1. RbLiO [P4/nmm, #129]: PBEsol average nearest-neighbour interatomic distance 2.286 Å, lattice parameter along the a axis 3.516 Å, average of the 4 shortest interatomic distances from the O site 2.030 Å